{"formula": "Si28B24N54C8H10 model of amorphous SiBCN with 8 at.% hydrogen", "case": "reaction B-C + CH3OH → B-OCH3 + H-C of one molecule with one B-C bond, for a single 1.64 Å bond selected for its low transition-state energy, attacked B coordinated by 1 N and 2 C, leaving C by 2 B and 2 Si at 91°, 117° and 121° to that bond", "xc": "PBE0-D3(BJ) on r²SCAN+rVV10 geometries", "remark": "the glass is a bond-switching model; this glass's gap and easiest reactions may be those of defects; the molecule splits at another bond first", "calculated supercell band gap at Γ in the product state [eV]": 3.74}
{"formula": "hydrogenated amorphous Si network (H12Si108) in which 10% of the atoms are H", "case": "reaction Si-H + NH3 → Si-NH2 + H2 of one molecule with one Si-H bond, Si–H bond of 1.51 Å selected to give a low product energy, with 1 H and 3 Si around the attacked Si and 1 Si on the leaving H", "xc": "PBE0-D3(BJ) on r²SCAN+rVV10 geometries", "remark": "a learned potential made the glass; the highest of 2 saddles", "calculated Γ-point band gap of the cell at the transition state [eV]": 1.98}
{"formula": "Si-rich a-SiN:H with 13 at.% H (Si52N56H16 model)", "case": "reaction Si-H + NH3 → Si-NH2 + H2 of one molecule with one Si-H bond, at one 1.48 Å bond picked as typical, with the attacked Si bonded to H at 1.48, N at 1.75, N at 1.76 and Si at 2.25 Å, and the leaving H to 1 Si", "xc": "PBE0-D3(BJ) on r²SCAN+rVV10 geometries", "remark": "the glass is a bond-switching model", "calculated Γ-point band gap of the cell before the molecule is introduced [eV]": 4.09, "calculated supercell band gap at Γ with the unreacted molecule nearby [eV]": 4.09, "calculated Γ-point band gap of the cell at the transition state [eV]": 4.05, "calculated supercell band gap at Γ in the product state [eV]": 4.14}
{"formula": "borosilicate glass with four B to 15 Si (modelled as Si30B8O72)", "case": "reaction Si-O + H2 → Si-H + H-O of one molecule with one Si-O bond, at one 1.62 Å bond picked as typical, with the attacked Si bonded to 4 O, and the leaving O to 2 Si at an angle of 136° to the bond", "xc": "PBE0-D3(BJ) on r²SCAN+rVV10 geometries", "remark": "the glass is a bond-switching model", "calculated Γ-point band gap of the cell before the molecule is introduced [eV]": 8.25, "calculated supercell band gap at Γ with the unreacted molecule nearby [eV]": 8.26, "calculated Γ-point band gap of the cell at the transition state [eV]": 7.24, "calculated supercell band gap at Γ in the product state [eV]": 8.19}
{"formula": "Hf2Si2O5N2 glass", "case": "reaction Hf-O + HCl → Hf-Cl + H-O of one molecule with one Hf-O bond, cleavage of one 2.04 Å bond selected for a low-lying TS, attacked Hf coordinated to 2 N and 3 O, departing O to 3 Hf at 100° and 143° relative to the cleaved bond", "xc": "PBE0-D3(BJ) on r²SCAN+rVV10 geometries", "remark": "a learned potential made the glass", "calculated Γ-point band gap of the cell before the molecule is introduced [eV]": 4.85}
{"formula": "amorphous ZrO2", "case": "reaction Zr-O + H2S → Zr-SH + H-O of one molecule with one Zr-O bond, at one 1.96 Å bond picked for a low product, with the attacked Zr bonded to 6 O, and the leaving O to 2 Zr at an angle of 146° to the bond", "xc": "PBE0-D3(BJ) on r²SCAN+rVV10 geometries", "remark": "a learned potential made the glass", "calculated Γ-point band gap of the cell before the molecule is introduced [eV]": 6.01, "calculated supercell band gap at Γ with the unreacted molecule nearby [eV]": 5.44, "calculated Γ-point band gap of the cell at the transition state [eV]": 5.39, "calculated supercell band gap at Γ in the product state [eV]": 5.11}
{"formula": "GeS2 glass", "case": "reaction S-S + CH3OH → S-OCH3 + H-S of one molecule with one S-S bond, at a representative 2.05 Å bond whose attacked S binds 1 S and 1 Ge and whose leaving S binds 1 S and 1 Ge at 101° to the bond", "xc": "PBE0-D3(BJ) on r²SCAN+rVV10 geometries", "remark": "a learned potential made the glass", "calculated Γ-point band gap of the cell before the molecule is introduced [eV]": 3.00, "calculated supercell band gap at Γ with the unreacted molecule nearby [eV]": 2.99, "calculated supercell band gap at Γ in the product state [eV]": 2.98}
{"formula": "As2Se3 glass", "case": "reaction Se-Se + H2O → Se-OH + H-Se of one molecule with one Se-Se bond, at a single 2.36 Å bond chosen to give a low transition state, with the attacked Se bonded to 1 Se and 1 As and the departing Se bonded to 1 Se and 1 As at 99° to the bond", "xc": "PBE0-D3(BJ) on r²SCAN+rVV10 geometries", "remark": "a learned potential made the glass", "calculated Γ-point band gap of the cell before the molecule is introduced [eV]": 2.72, "calculated supercell band gap at Γ with the unreacted molecule nearby [eV]": 2.67, "calculated supercell band gap at Γ in the product state [eV]": 2.63}
{"formula": "amorphous Si4O5N2", "case": "reaction Si-N + HBr → Si-Br + H-N of one molecule with one Si-N bond, at one 1.73 Å bond picked as typical, with the attacked Si bonded to 2 O and 2 N, and the leaving N to 3 Si at angles of 107° and 129° to the bond", "xc": "PBE0-D3(BJ) on r²SCAN+rVV10 geometries", "remark": "a learned potential made the glass", "calculated Γ-point band gap of the cell before the molecule is introduced [eV]": 6.73, "calculated supercell band gap at Γ with the unreacted molecule nearby [eV]": 6.73}
{"formula": "HfAl2O5 glass", "case": "reaction Al-O + H2 → Al-H + H-O of one molecule with one Al-O bond, for cleavage of one typical Al–O bond of length 1.79 Å, Al center bound to 4 O, departing O bound to 1 Al and 2 Hf, angles at O of 120° and 128° to the bond", "xc": "PBE0-D3(BJ) on r²SCAN+rVV10 geometries", "remark": "a learned potential made the glass; the attacked bond doesn't fully break", "calculated Γ-point band gap of the cell at the transition state [eV]": 5.80, "calculated supercell band gap at Γ in the product state [eV]": 5.94}
{"formula": "hydrogenated amorphous silicon carbonitride (SiCN:H) with 21% H (modelled as Si46N32C26H28)", "case": "reaction Si-C + H2 → Si-H + H-C of one molecule with one Si-C bond, at one 2.09 Å bond picked for a low transition state, with the attacked Si bonded to 2 N and 2 C, and the leaving C to 1 H and 3 Si at angles of 101°, 111° and 129° to the bond", "xc": "PBE0-D3(BJ) on r²SCAN+rVV10 geometries", "remark": "the glass is a bond-switching model; this glass's gap and easiest reactions may be those of defects", "calculated Γ-point band gap of the cell before the molecule is introduced [eV]": 3.19, "calculated supercell band gap at Γ with the unreacted molecule nearby [eV]": 3.11, "calculated Γ-point band gap of the cell at the transition state [eV]": 3.09, "calculated supercell band gap at Γ in the product state [eV]": 2.79}
{"formula": "amorphous InGaZnO4", "case": "reaction Zn-O + HCl → Zn-Cl + H-O of one molecule with one Zn-O bond, at one 2.01 Å bond picked as typical, with the attacked Zn bonded to 4 O, and the leaving O to 2 Zn and 2 In at angles of 107°, 118° and 127° to the bond", "xc": "PBE0-D3(BJ) on r²SCAN+rVV10 geometries", "remark": "a learned potential made the glass; the molecule falls apart with no barrier", "calculated supercell band gap at Γ in the product state [eV]": 3.37}